{"formula": "FeNiPd2", "sg": "#123", "case": "-1% biaxial strain in the (001) plane", "xc": "HSE03", "calculated band gap [eV]": 0.00}
{"formula": "Al6LaLuMn2", "sg": "#225", "xc": "WC", "calculated band gap [eV]": 0.00}
{"formula": "ilmenite-type GeMnO3", "case": "-1% biaxial strain in the (0001) plane", "xc": "DFT-PBEsol", "calculated band gap [eV]": 1.05}
{"formula": "Co4Fe3Pd3", "sg": "#156", "xc": "PBEsol+DMFT", "calculated band gap [eV]": 0.00}